First-principles data

compound & symmetry & case & theory & remark & result \\
\hline
Si DB backed by three Si atoms near the Si(001)/SiO$_2$ interface & - & 0.8 Å into the Si from interface 2 & HSE06 & one site in one model; one charge is only metastable; this method failed its lab check & trap energy E$_T$ − E$_V$ for the +1/0 transition, referenced to the Si valence band -0.12 eV; CTL (+1/0) depth below the Si CBM 1.24 eV; thermodynamic transition level ε(+1/0) relative to the valence band maximum of amorphous SiO$_2$ 3.74 eV; thermodynamic transition level (+1/0), energy below the conduction band minimum of amorphous SiO$_2$ 3.73 eV \\
NiSi film grown by thermal ALD from successive Ni(CO)$_4$, SiCl$_4$ and H$_2$ exposures, in that order, on Ni/Si-terminated NiSi(111) & - & doses: 10 Pa for 2 s then 100 Pa for 10 s then 100 Pa for 10 s, with 5 s purges & a mean-field microkinetic model on r2SCAN+rVV10//rev-vdW-DF2 (worse than guessing on published processes) & this model missed its lab check; growth from the precursor alone may be false; the model has no sink for the precursor's carbon, so any that stays limits growth; unlimited, CVD-like growth from an endless supply of gas, off the film's composition, with solid C favoured & net GPC (Ni, 300 °C) 0.98 atoms/nm²; net GPC (Si, 300 °C) 0.00 atoms/nm²; net GPC (Ni, 400 °C) 20 atoms/nm²; net GPC (Si, 400 °C) 0.00 atoms/nm² \\
a free-standing (101) film of 4 cation layers cut from polar orthorhombic (Pca21) ZrO2 & - & polar axis c, with 1 × (OH⁻ added on the positive face and H⁺ added on the negative face) per 37 Å² cell & PBEsol on r2SCAN+rVV10 geometries & not checked against measurements & surface energy (mean of both faces, relative to the crystal and free H2O at 0 K) 1.1 J m-2; total energy referenced to the bulk monoclinic (P21/c) crystal and isolated H$_2$O molecules at T = 0 K 700.6 meV per cation; energy of the uncleaved crystal above the bulk monoclinic phase (space group P21/c) 52.3 meV per cation; ΔE per surface charge pair added by H$_2$O uptake, vs. the bare slab (negative if favorable) -2.308 eV \\
a free-standing (-111) film of 5 cation layers cut from monoclinic (P21/c) HfO2 & - & at -1.5% biaxial strain, bare & LDA on r2SCAN+rVV10 geometries & not checked against measurements & surface energy (mean of both faces, relative to the equally strained crystal) 1.3 J m-2; excess energy over the strain-free bulk monoclinic polymorph (P21/c) 354.9 meV per cation; excess energy of the equally strained parent bulk over the zero-strain bulk monoclinic polymorph (P21/c) 0.3 meV per cation; magnitude of the vacuum potential step across the slab 0.00 eV \\
gas-phase reaction CH2C(OH)CHCO → CH2CCCO + H2O & - & - & transition-state theory on PBE0-D3(BJ) with Lindemann falloff & the same calculation in ωB97M-V missed its lab check on main-group rates & log10 of the pressure-dependent rate constant in s⁻¹ at 300 °C and 100 Pa of N$_2$ -9.7 \\
amorphous 1:1:4 indium-gallium-zinc oxide & - & O atom (bonded to 3 In and 1 Zn; 3.59 Å from the defect) at interstitial H (charge +1; as a hydroxyl; nearest metals Zn at 2.4 Å, Zn at 2.4 Å, Zn at 2.5 Å, Zn at 2.7 Å and Zn at 2.8 Å) & r2SCAN & not checked against measurements; a learned potential made the glass; without the cell's charged background, about 0.2 eV higher per unit of positive charge; with the core hole its sign may differ & initial-state oxygen 1s core-electron binding energy minus its mean value in the film without defects 0.41 eV; initial-state contribution to the O 1s binding energy shift, referenced to the same atom with no defect present 0.21 eV \\
Mo(110), with half a layer of O in threefold hollows (2×1) & - & O atom (bonded to C and Hf, and to 2 Mo of the surface) of intact adsorbed Hf(OMe)4, coverage 0.89 per nm² & r2SCAN ΔSCF on r2SCAN+rVV10 geometries & its lab check passed, but had no case like this & binding energy of the O 1s photoemission line (zero at the Fermi level, calibrated using one measured line) 531.47 eV \\
SiO$_2$(101) (α-cristobalite, OSiMe3: 2.4 nm⁻², OH: 2.4 nm⁻²) & - & Al atom (bonded to 3 C, and to O of the surface) of intact adsorbed AlMe3, coverage 0.61 per nm² & r2SCAN+rVV10 & one of several forms of this termination & shortest Al-C bond distance 1.96 angstrom; longest Al–C bond 1.99 angstrom; distance from adsorbate Al to the bonded surface O atom 2.01 angstrom; vertical distance above the highest heavy atom of the adsorbate-free surface -1.6 angstrom \\
gas-phase ion-pair formation e⁻ + In(allyl)2 → In(allyl)⁺ + allyl⁻ + e⁻ & - & - & ωB97M-V//ωB97X-D3(BJ) & not checked against measurements & thermochemical threshold at 0 K 6.71 eV \\
Ti(NH)F$_3$* → TiF$_3$* + NH* on N/Ti-terminated TiN(100) & - & - & r2SCAN+rVV10//rev-vdW-DF2 & the same calculation in rev-vdW-DF2 missed its lab check & activation energy (E$_a$) relative to the adsorbed reactant state 2.85 eV \\
Si(100)-(2×1), with one Cl on each dimer atom & - & etch step Cl2(g) → Cl (held as an anion, near the surface but with no covalent bond to it) + Cl (on the site's own Si and its neighbour Si), with the surface's Si-Si (the named bond) parted (the first reaction of Cl2 near the Si-Si dimer bond of (*Ge)2(*SiCl)SiCl; Ge in place of two of the site's Si neighbours), 1.18 nm² cell & transition-state theory on HSE06-D3(BJ)//r2SCAN+rVV10 with a ωB97M-V cluster correction & r2SCAN+rVV10 missed its lab check on barriers; another bond may react more easily & common logarithm of the reaction frequency per free site in s⁻¹ at 25 °C, gas supplied at 1 Torr -12.0; common logarithm of the reaction frequency per free site in s⁻¹ at 250 °C, gas supplied at 1 Torr -5.8; common logarithm of the reaction frequency per free site in s⁻¹ at 600 °C, gas supplied at 1 Torr -2.4; log10 of the rate constant (s⁻¹) from the adsorbed state at 25 °C -5.2; log10 of the rate constant (s⁻¹) from the adsorbed state at 250 °C 2.0 \\
amorphous Al2O3 with 7.2 OH per nm² & - & reaction O-[C4H12NSi]* + Mo(NMe2)4 → O-Mo(NMe2)3* + [C4H12NSi]NMe2 (Mo(NMe2)4 = tetrakis(dimethylamido)molybdenum) at a full inhibitor layer of bis(dimethylamino)dimethylsilane (bound by SiMe2(NMe2)2 + H* → SiC4H12N* + C2H7N; 1.8 per nm²), less one molecule per cell,, 1.11 nm² cell & r2SCAN+rVV10 & not checked against measurements; one patch of a glass that a learned potential made; the slab has a lower form & adsorbed-product state energy with respect to the isolated reactants 0.71 eV; reaction energy from the separated reactants to the separated products 0.62 eV \\
MoHCp2 adsorbed on Mo/Si-terminated tetragonal MoSi2(110) & - & - & rev-vdW-DF2 & - & r(Mo–H) within the adsorbate 1.82 angstrom \\
cadmium telluride & F-43m & cleavage on the (111) plane, with a stepped cut in a cell of 9.27 × 9.27 Å at 60° & PBEsol on rescaled r2SCAN geometries & not checked against measurements; may be of another magnetic state; may depend on the slab's thickness & work of cleavage into two relaxed surfaces with the energetically most favourable structure found at the r2SCAN level 0.748 J m-2 \\
4H-SiC & P63mc & Nb on C's site, 4H polytype, quasi-cubic (k) C site, charge +1, Nb relaxed off the site, no free-carrier scattering, averaged over directions & HSE06 (partly with r2SCAN force constants) + T-matrix and Boltzmann transport & the same calculation in r2SCAN missed its lab check on dopants that give free carriers; the defect's scattering is probably a little low; rough, as it's largely extrapolated to long waves; from a small supercell, whose images affect the defect strongly & κ$_L$ at 300 K with 1 × 10²¹ defects/cm³ 51.8 W/m-K \\
bare Ru(0001) & - & reaction [C2H3O2]* + HfCp2Cl2 → Cl* + [C2H3O2]Hf(C5H5)2Cl* (HfCp2Cl2 = dichlorobis(cyclopentadienyl)hafnium) at a full inhibitor layer of acetic acid (bound by AcOH → C2H3O2* + ½ H2; 7.6 per nm²), 1.57 nm² cell, gas at 10 Pa & transition-state theory on rev-vdW-DF2//r2SCAN+rVV10 & not checked against measurements; from a constrained structure, not a true saddle; with estimated vibrations & Arrhenius activation energy of the reaction from the adsorbed state at 250 °C 3.87 eV; log10(k/s⁻¹) from the adsorbed state at 250 °C -25.7; log10 of the reactive sticking probability at 250 °C -40.6 \\
surface step CCHCHCHCO* + O* → CCHCCHCO* + OH* on the (0001) face of cobalt & - & - & r2SCAN+rVV10//rev-vdW-DF2 & not checked against measurements; its magnetic state may differ from rev-vdW-DF2's & ΔE of reaction with adsorbates at infinite separation 0.28 eV \\
GaCl3 adsorbed on bare W(110) & - & coverage 0.88 per nm², intact & r2SCAN+rVV10 & this method missed its lab check; counts from the monomer, though the vapour can be largely dimers; at best metastable, as a reacted form is lower in r2SCAN+rVV10 & energy of adsorption, negative when adsorption is favorable -2.99 eV \\
F2 adsorbed on a free monolayer of MoS2 & - & coverage 0.72 per nm², reacted: split into 2 × F (on S), 1 F-F bond opened & r2SCAN+rVV10 & not checked against measurements; other products may be lower & reactive adsorption energy from the gas (negative if exothermic) -1.92 eV \\
Cl atom adsorbed on the Al/Co-terminated (110) surface of CoAl & - & - & optB88-vdW//rev-vdW-DF2 & the same calculation in rev-vdW-DF2 missed its lab check & E$_{ad}$ (negative = bound) -3.75 eV; formation energy relative to HCl(g) and H$_2$(g) -1.55 eV \\
interstitial F in the subsurface of Si-terminated CoSi$_2$(111) & - & the most weakly bound atom of an adsorbed layer of 10.1 F atoms/nm² (5 per cell), with the others left on the surface, most stable site up to 2.58 Å deep & r2SCAN+rVV10 on rescaled rev-vdW-DF2 geometries & the same calculation in rev-vdW-DF2 missed its lab check on pure metals; the thin clean slab is slightly more stable with its upper planes slid; a whole plane shifted sideways, so it may depend on the slab's size; metastable, as a structure with a displaced host atom lies lower & energy with respect to surface-adsorbed F 3.67 eV \\
β-silicon nitride & - & O$_{\mathrm{N}}$–O$_{\mathrm{i}}$ complex, charge 0, spin 1/2, on the N site with 3 Si at a mean 1.73 Å, about Cs symmetry, nucleus: O with 2 Si at 1.65 Å, part of the defect, 4.56 Å from the atom with the most spin & DD-PBE0 on HSE06 geometries & - & a$_{iso}$(¹⁷O) -0.04 MHz; uniaxial hyperfine constant b of the oxygen-17 nucleus (A∥ = a + 2b) -0.12 MHz; ¹⁷O quadrupolar coupling constant C$_Q$ -5.56 MHz; net unpaired spin inside the atomic Voronoi polyhedron 0.000 electrons \\
the aqueous cleavage of the Si-C bond of Si(OSiH3)3-CH3 (a cluster model of a low-k organosilicate) by F⁻ & - & 3 further explicit waters, etchant at 1 mol/L, associative path & PBE0-D3(BJ)/SMD//B3LYP-D4 & this method missed its lab check; the change with temperature is unreliable; B3LYP-D4 and ωB97M-V disagree, so the saddle may be misplaced & log10 of the reaction rate per bond in 1/s from the Eyring equation at 80 °C with 1 M etchant -18.0 \\
2H-MoTe2 & P63/mmc & Al on Mo's site & HSE06 & not checked against measurements & upper limit of the stable charge-state range 1 e; lowest stable charge state q -2 e \\